Computed values

Sr2Rh3Sb2 (C2/m); r2SCAN; reflectance at 450 nm: 41 %; reflectance at 550 nm: 47 %; reflectance at 633 nm: 46 %; reflectance at 650 nm: 47 %
LaSnSb2 (P4/mmm), 121Sb Mössbauer spectrum; r2SCAN+rVV10; Sb IS vs. InSb: -1.76 mm/s; antimony nuclear quadrupole coupling e²Qq: -14.67 mm/s; zz component of the Sb electric-field-gradient tensor in its principal axis system: 33.5 ×10²¹ V/m²; electric field gradient asymmetry η at the antimony nucleus: 0.21